rhombohedral Ge<sub>7</sub>STe<sub>6</sub> [R-3m, No. 166] / HSE06 / calculated direct band gap 0.428 eV
monoclinic SrPbZnO<sub>2</sub>ICl [Cm, No. 8] / HSE06 / calculated direct band gap 4.010 eV